2H-silicon carbide [P6$_{3}$mc], hexagonal wurtzite as starting point; MEAM (force field); total-energy difference E − E_P3m1 3.31 meV/atom